Task: estimate the rev-vdW-DF2 result for the $\mathrm{As_{N}}$ defect in tetragonal AgH$_{4}$WNS$_{4}$ (space group I$\bar{4}$) (sublattice concentration 1/4).
Answer: optical transition energy (median) 4.531 eV